DFT results

DFT-HSE06 gives LaAgOSe(100) surface (space group P4/nmm, tetragonal) (10.2 Å thick film) a ⟨dNN⟩ of 2.483 Å, a separation of the film's two opposite outermost atomic planes of 8.386 Å and a shortest interatomic distance d_min of 2.208 Å. DFT-r2SCAN gives the neutral In vacancy (V_In) (next to 3 As and 1 S) in In5As3S3 (space group Pm, monoclinic) (33-atom supercell) (remark: doubtful: the moment doesn't fit the electron count, so bands are partly filled on this k-mesh) a total magnetic moment per cell of 0.667 μ_B and a largest local magnetic moment (spin contribution) of 0.143 μ_B. HSEsol gives the (11-20) surface of Ti2TaMo3 (space group P3m1) (6.8 Å film) a computed E_gap of 0.00 eV. DFT-HSE06 predicts that RuNiCu2(11-20) surface (space group R3m, rhombohedral) (3.9 Å thick film) (remark: doubtful: the cells may be in different spin or electronic states, so their differences needn't come from the stated change) has a magnetization M of 0.62 μB/atom. HISS predicts that the neutral Pt vacancy (V_Pt) (next to 3 Ni and 9 Pt) in Pt3Ni (space group P-6m2, hexagonal) (36-atom supercell) (remark: doubtful) has a total magnetic moment per cell of 19.39 μ_B. rVV10 gives a free-standing 2D crystal of SbSeO (space group C2, monoclinic) (3-layer slab) a ⟨dNN⟩ of 2.161 Å, a distance between the outermost atomic planes of 10.51 Å and an average layer spacing d_avg of 4.306 Å. DFT-r2SCAN gives Ti2GeSi3 (space group Pmm2) a cell volume per atom of 14.5 Å³/atom. DFT-PBEsol predicts that Ti6ZnTe2(10-10) surface (space group P-62m, hexagonal) (18.3 Å thick film) has a DOS within ~0.2 eV of EF of 1.120 states/eV per atom. DFT-PBEsol gives the (110) surface of Co3Ga2 (space group P4/mmm) (7.9 Å film) a ⟨dNN⟩ of 2.393 Å, a separation of the film's two opposite outermost atomic planes of 6.400 Å and a shortest interatomic distance d_min of 2.298 Å. DFT-HSE06 gives a neutral interstitial H atom (H_i) in SrSc2TiO6 (space group Pmn21, orthorhombic) (40-atom supercell) a maximum host-atom displacement Δr_max of 0.223 Å. B3PW91 predicts that Sn2GeSSe5 (space group Cm, monoclinic) (remark: doubtful: it includes the strain energy of another functional's geometry) has an E_mix (ref. Sn3SSe5 and Ge3SSe5, both P31m) of 12.18 meV atom⁻¹. DFT-PBEsol predicts that N substituting for S (next to 2 Nb and 1 Ta) in a sheet of HfTaNb2S8 (1 in 24) (remark: doubtful) has a work function Φ of 5.43 eV. DFT-PBEsol gives La4Pd2Ag5(001) surface (space group P2/m, monoclinic) (8.9 Å thick film) a work function Φ of 3.84 eV. DFT-HSE06 predicts that CsVAsPS7 (space group P1, triclinic) has a ρ of 2.803 g/cc, a ⟨dNN⟩ of 2.257 Å, a lattice parameter a of 6.525 Å, a b of 6.645 Å, a c-axis lattice parameter of 7.127 Å and an average distance from P to its 4 nearest neighbors of 2.039 Å. vdW-DF-C09 predicts that the neutral Zr vacancy (V_Zr) (12-fold site) in Zr4N (space group Pm-3m, cubic) (N-rich limit, 40-atom supercell) (remark: doubtful: it includes the strain energy of another functional's geometry) has a formation energy of 1.54 eV. DFT-HSE06 gives a (100)-oriented slab of FeCo4Ge (thickness ≈ 15 Å, indices referred to the ordered cell, Ni substituted for the outermost Co) a DOS within ~0.2 eV of EF of 0.267 states/eV per atom, a near-EF spin polarization of -17.91 % and a largest local magnetic moment (spin contribution) of 3.274 μ_B. DFT-PBEsol predicts that Y3Rh(100) surface (space group Pnma, orthorhombic) (3.5 Å thick film) has a DOS within ~0.2 eV of EF of 1.516 states/eV per atom. DFT (LDA) gives the (11-20) surface of MgAu2ZnAl (space group P3m1) (6.7 Å film) a work function Φ of 4.26 eV. DFT-HSE06 predicts that Ge substituting for In (6-fold site) in Ni2AgIn (space group P-3m1) (1 in 9) (remark: doubtful: it includes the strain energy of another functional's geometry) has an energy of substitution of -0.39 eV. r2SCAN0 gives CuGe2P3 (space group Cc) a computed largest Eg near the Fermi energy of 1.438 eV and a computed gap between the highest occupied and lowest unoccupied levels of 1.438 eV. In experiments on CuGe2P3 (phase not stated), the band gap is 0.9 eV (298 K). r2SCAN+rVV10 gives a neutral Cr antisite on the vanadium site (Cr_V) (8-fold site) in V4CrFe3 (space group P4/mmm, tetragonal) (32-atom supercell) (remark: doubtful) a DOS within ~0.4 eV of EF of 0.618 states/eV per atom, a near-EF spin polarization of 9.51 %, a total magnetic moment per cell of 12.99 μ_B and a largest local magnetic moment (spin contribution) of 2.521 μ_B. MS-B86bl predicts that Zr2Ni4ZnAl(10-10) surface (space group P-3m1, trigonal) (10.5 Å thick film) has a work function Φ of 3.56 eV. r2SCAN+SOC predicts that the neutral Rh vacancy (V_Rh) in La2RhPtP2 (space group P3m1, trigonal) (54-atom supercell, referenced to the pure elements) (remark: doubtful: it includes the strain energy of another functional's geometry) has a formation energy of 0.98 eV. GAM gives Mn2ZrWO8(010) surface (space group Cmmm, orthorhombic) (10.5 Å thick film) (remark: not the ground state) a magnetization M of 0.67 μB/atom.